When CaIn2 (P63/mmc) is measured, a = 4.9, c = 7.75 Å (CaIn2 type). With DFT-r2SCAN, we obtain for CaIn2 [P63/mmc] an a of 4.904 angstrom, a unit-cell parameter c of 7.811 angstrom, a D_calc of 5.507 g/cm3 and an average nearest-neighbor distance ⟨d_NN⟩ of 3.035 angstrom. With PBE+D3(BJ), we obtain for Ga2SeS [P3m1] an a of 3.695 angstrom, a unit-cell parameter c of 31.26 angstrom, a D_calc of 4.502 g/cm3, an average nearest-neighbor distance ⟨d_NN⟩ of 2.417 angstrom, a minimum first-shell distance around S of 2.380 angstrom and a maximum first-shell bond length around sulfur of 2.380 angstrom.